DFT results

r2SCAN+rVV10 predicts that P6/mmm YB2(11-20) on P-6m2 WN(10-10) has a work of interfacial separation of 1.96 J/m^2, a minimum interfacial distance of 1.62 Å and a contact potential of -2.08 eV. HSE06 with spin–orbit coupling predicts that In0.1875Al0.1875Ga0.625As0.5Sb0.5/In0.5Al0.5As on InP(001) has a conduction band offset (In0.5Al0.5As relative to In0.1875Al0.1875Ga0.625As0.5Sb0.5) of -0.0886 eV, a valence band offset (In0.1875Al0.1875Ga0.625As0.5Sb0.5 relative to In0.5Al0.5As) of 0.656 eV, a theoretical bandgap of In0.1875Al0.1875Ga0.625As0.5Sb0.5 of 0.862 eV and a theoretical bandgap of In0.5Al0.5As of 1.43 eV. r²SCAN gives RbLaNb2O7 [P4/mmm] a shear elastic modulus of 31 GPa and a Young's modulus of 83 GPa. r2SCAN+rVV10 predicts that Pnma MgB4(001) on P63mc BeO(10-10) has a work of interfacial separation of 1.48 J/m^2, a minimum interfacial distance of 2.07 Å and an interface dipole Δ of 0.305 eV. r²SCAN gives a Mg/Ga2AsSb (001) Schottky contact an interfacial energy per unit area (γ_int) of -0.182 J/m^2. r2SCAN+rVV10 gives P4/mmm TiAl(101) on P63/mmc Zr(0001) a work of interfacial separation of 3.65 J/m^2, a minimum interfacial distance of 2.74 Å and a contact potential of 0.0348 eV. r2SCAN+rVV10 predicts that Pbca PdSe2(001) on C2/c SrAl4O7(100) has a work of interfacial separation of 0.385 J/m^2, a minimum interfacial distance of 2.96 Å and an interface dipole Δ of 0.0892 eV. r2SCAN+rVV10 with HSE06 band edges predicts that the Li3P (10-10)/cubic CdSe (111)A heterointerface has a valence band offset (Li3P relative to CdSe) of 0.583 eV and a conduction band offset (Li3P relative to CdSe) of 0.478 eV. r2SCAN+rVV10 predicts that PtCoO2 (01-12) on top of ZnGa2O4 (110) (remark: this method failed a lab check: work of separation) has a work of interfacial separation of 1.40 J/m^2. r2SCAN+rVV10 with HSE06 band edges gives the WC (10-11)/Ge2Sb2Te5 (0001) contact (remark: this method failed a lab check: a barrier's change between two metals on one substrate) a Schottky barrier Φn of -0.127 eV and a Schottky barrier Φp of 0.460 eV. r2SCAN+rVV10 with HSE06 band edges predicts that a vertical PtTeS/BiOI heterostructure of monolayers has a conduction band offset (PtTeS relative to BiOI) of -0.400 eV. HSE06 with spin–orbit coupling predicts that the CdS0.75Te0.25/In0.6875Ga0.3125As heterojunction, coherently strained to (110)-oriented InP (remark: this method failed a lab check: barrier for electrons) has a conduction band offset (In0.6875Ga0.3125As relative to CdS0.75Te0.25) of -0.179 eV. r2SCAN+rVV10 gives Hf3Al3C5 (0001) on top of Cu (111) a work of interfacial separation of 3.16 J/m^2, a minimum interfacial distance of 2.42 Å and a contact potential of -1.96 eV. r2SCAN+rVV10 with HSE06 band edges gives Fm-3m BaF2(111) on R-3m Bi2Te3(0001) a valence band offset (BaF2 relative to Bi2Te3) of -3.64 eV and a conduction band offset (BaF2 relative to Bi2Te3) of 4.93 eV. r2SCAN+rVV10 gives P-6m2 WN(10-10) on Pnma LaAsTe(001) a minimum interfacial distance of 2.54 Å and an interface dipole Δ of 1.15 eV. r²SCAN gives BaPaO3 [#221] a relative mass increase Δm/m0 for the first Mg uptake step of 29.2 %.